rock-salt ClLi (Fm-3m), +1.2% biaxial strain in the (001) plane | r²SCAN | computed Eg: 7.27 eV; vs experiment: unstrained ClLi (NaCl structure, Fm-3m): band gap 9.5 eV (approximate value)